Computed values

| compound | space group | case | theory | remark | result |
|---|---|---|---|---|---|
| o-hafnia | #29 | magnesium atom occupying a hafnium lattice site, net spin 0 μB at charge 0 and 1 μB at charge -1 | DD-r²SCAN | one charge is never the lowest (negative U); the carrier changes its orbital on the way; one vibration describes it poorly; from an extrapolated curve; such barriers missed their lab check, and real ones can be far lower | Eb,n (classical, CC diagram, q = 0 before capture) 0.01 eV; non-radiative electron-capture barrier by Marcus theory, starting from charge state 0 0.11 eV; Marcus hole-capture barrier, q = -1 0.24 eV |
| lone Ga atom adsorbed on Cl-covered Si(100)-2×1 (two Cl per dimer, one on each Si atom) | - | - | rev-vdW-DF2 | the same calculation in r2SCAN+rVV10 missed its lab check on barriers | minimum activation energy for surface diffusion by hopping 0.335 eV |
| In-Ga-Zn oxide (amorphous, 10:1:1 metal atomic ratio) | - | O atom (bonded to 3 In and 1 Zn; 3.42 Å from the defect) at an O vacancy holding one H (charge -1; as H on metal; the missing O was bonded to 4 In; nearest metals In at 1.7 Å, In at 1.9 Å, In at 2.6 Å, In at 2.6 Å and In at 4.0 Å) | LAK on r²SCAN geometries | such values missed their lab check; a learned potential made the glass; it may ionize in a larger cell; metals trap two of the electrons, and in HSE06 such forms are almost never as stable as charge +1 | C_Q(¹⁷O) 2.61 MHz |
| rhombohedral indium gallium zinc oxide | #160 | cerium atom occupying a gallium lattice site, ordered model, charge +1, no free-carrier scattering, 1e20 defects/cm³, averaged over directions | r²SCAN + T-matrix and Boltzmann transport | this method missed its lab check on dopants that give free carriers; the real, disordered material conducts heat much less well | phonon thermal conductivity at room temperature with the defect's mass mismatch but unchanged force constants 22.4 W/(m K) |
| Al-site-doped AlSb (F-43m) with 2.7×10²⁰ Zn atoms per cm³ (1.56% of that sublattice) | - | periodic array of neutral dopants, at the undoped r2SCAN+rVV10 lattice, no spin-orbit coupling | r2SCAN meta-GGA | not checked against measurements | energy difference between the valence band edge and the Fermi level (Ev − EF) 0.109 eV; energy difference between the conduction band edge and the Fermi level (Ec − EF) 1.546 eV |
| diamond-cubic Ge | Fd-3m | Bi on Ge's site next to a vacancy of Ge, at the measured lattice, charge -2, spin 1/2, about Cs symmetry, nucleus: Ge with 3 Ge at 2.44 to 2.45 Å and 1 Bi at 2.73 Å, 4.62 Å from the atom with the most spin, mean of 2 alike | r²SCAN on HSE06 geometries | probably depends on the cell's size; sensitive to the k-mesh; the isotropic part lacks core polarization | ⁷³Ge Fermi contact hyperfine interaction -3.36 MHz; ⁷³Ge anisotropic hf coupling A_aniso (A∥ = A_iso + 2A_aniso) -1.39 MHz |
| intermediate in the aqueous cleavage of the Si-Si bond of Si(SiH3)2(OH)-SiH3 (a cluster model of silicon) by water (helped by NH3) | - | 3 further explicit waters, etchant at 1 mol/L, direct path with no adduct; at this point: with the bond broken and a new group on the center | ωB97M-V/SMD//B3LYP-D4 | - | IAO atomic charge at the Si centre 1.02 e; IAO charge q(Si) of the leaving atom -0.24 e |
| the reaction Al(C2H5)3* + CuI* → Al(C2H5)3I* + Cu* on Al/Cu-terminated θ-CuAl2(101) | - | - | RPBE//rev-vdW-DF2 | only an estimate, as no saddle converged | ETS − EIS, with the reactants adsorbed separately as the initial state 1.27 eV |
| reaction [Ru(C₂H₇NO)(H₂O)₄]²⁺ + H₂O = [Ru(C₂H₇NO)(OH)(H₂O)₄]⁺ + H⁺ in water | - | ligand, in any protonation state: ethanolamine | r²SCAN-D4/SMD//B3LYP-D4 with 12 explicit outer waters | the same calculation in ωB97M-V/SMD missed its lab check; the method's mean absolute error on like measurements is 2.6 log units | pKa (25 °C) 7.7 |
| polar orthorhombic (Pca21) ZrO2 with Ce on 12.5% of the cation sites | - | (001) film at -2% biaxial strain, one quasi-random Zr28Ce4O64 cell, uniform polarization reversal through the tetragonal structure | HSE06 on r²SCAN+rVV10 geometries | not checked against measurements | energy barrier to polarisation reversal, ΔEb 22.9 meV per formula unit |
| CH₃OH(a) → CH₂OH(a) + H(a) on the Ru(0001) surface with a preadsorbed fluorine density of 11.8 atoms/nm² | - | 1.02 nm² cell | harmonic transition-state theory on RPBE//rev-vdW-DF2 | the barrier may be too high, as the path starts above the reactants' lowest state; any barrier to entering the layer is left out | decadic logarithm of the reactive sticking coefficient at 300 °C in the absence of blocking by the layer -14.2 |
| wurtzite Al0.67Sc0.33N with Zn on 2.08% of the cation sites and Hf on 2.08% of the cation sites | - | stress-free, one quasi-random Al30Sc16HfZnN48 cell, uniform polarization reversal through the layered hexagonal structure | r²SCAN+rVV10 | not checked against measurements | energy barrier to polarisation reversal, ΔEb 72.7 meV per formula unit; ΔE between final and initial polarization states, E_final − E_initial, with dopants kept on their original sites 6.3 meV per formula unit; half of the polarisation reversal 2P_s along the c-axis 107.6 μC/cm2 |